DFT results

Compound & System & Functional & Remark & Result \\
\hline
germanium (100)-(2×1) surface with one OH group and one hydrogen atom per dimer and the groups lined up on one side of the row & band of the Hf-Cl stretch of Cl bonded to Hf (the lower in wavenumber of 2 such; one mode per cell) at the reacting site after the step O-H* + HfCl4 → O-HfCl3* + HCl, supercell cross-section 1.3 nm² & DFT-PBEsol & the product may have lower forms & average length of the bonds undergoing the stretching vibration 2.411 Å \\
bare (111)-oriented copper surface & Si atom (in Br3Si; bonded to 3 Br, and to 3 Cu of the surface) of reacted SiBr4 (split into Br3Si (on Cu) and Br (on Cu)), surface concentration Γ = 1.14 nm⁻² & r2SCAN ΔSCF on r2SCAN+rVV10 geometries & its lab check passed, but had no case like this; other products may be lower & Si 2p3/2 binding energy (referenced to the Fermi level, calibrated to one measured line) 101.34 eV \\